C₃H₅N₅O (P2₁/c, no. 14) by hybrid DFT (HSE06) -> calculated band gap 4.85 eV